Calculated properties

Crystal  Symmetry  System  Method  Remark  Hole eff. mass (directional harmonic avg.) [m₀]
HfZrO4  P-4m2  +1.6% uniaxial strain along [110], other dimensions held  WC  doubtful  1.553